Crystal & Symmetry & System & Functional & Remark & Magnetization M [μ_B/atom] \\
\hline
CoAg8 & I4/mmm & - & vdW-DF-cx & - & 0.19 \\
MnIn2S2Se2 & C2 & spins 120° spiral & DFT (LDA) & - & 0.00 \\
Fe2V2O7 & C2/c & - & hybrid DFT (HSE06) & - & 0.73 \\
Dy2Pd3ZnSi4 & P-4m2 & - & HISS & - & 1.00 \\
Ag2Cu2O3 & I41/amd & at 3 GPa & DFT (r2SCAN) & doubtful & 0.28 \\
RhCo7 & Fm-3m & - & DFT (r2SCAN) & - & 1.75 \\
UFe4Si4 & I4/m & +3.6% biaxial strain in the (001) plane, other dimensions held & MS0 & not the ground state & 0.37 \\
Ni3Rh3Al2 & Pmmm & - & DFT-PBEsol & - & 0.11 \\
CrPdAu6 & C2/m & - & DFT-PBEsol & - & 0.51 \\
TaOsAgO6 & P312 & +2% biaxial strain in the (0001) plane & OFR2 & - & 0.22 \\
Fe2InSi & P4/mmm & spins ferromagnetic & HISS & - & 1.07 \\
VSn2S2Te2Se2 & C2/m & - & DFT (LDA) & - & 0.09 \\